{"formula": "Ga₂AlAs₃(010) slab", "sg": "Imm2", "case": "18.1 Å film", "xc": "HSE06@PBE", "calculated smallest direct gap [eV]": 1.876}
{"formula": "ordered CuBr₀.₇₅Cl₀.₂₅", "sg": "P4̄3m", "xc": "DFT (PBEsol)", "electron effective mass m* [m_e]": 0.14}